First-principles data

MACE-MPA-0 (machine-learned potential) run on Mo1 Pt2 S4 Se1 Te1 (#1) (remark: doubtful: it includes the strain energy of another functional's geometry) finished: enthalpy of mixing ΔH_mix from the Cm end members MoPt2Se5Te and MoPt2S5Te = -8.867 meV/atom